First-principles data

* interstitial O near the interface of amorphous Al2O3 on bixbyite In2O3(001), 1.9 Å into the amorphous Al2O3 from interface 2, bonded to 2 Al + 1 In at charge +2, bonded to 4 Al at charge -2: HISS (remark: one site in one model; a metastable level in HSE06; the glass itself may hold the carrier; the defect moves or rebonds away from this site; its depth differs with its charge; the same calculation in HSE06 missed its lab check) transition level above valence band of bixbyite In2O3 (0/-1) 3.04 eV, transition level above valence band of bixbyite In2O3 (-1/-2) 2.98 eV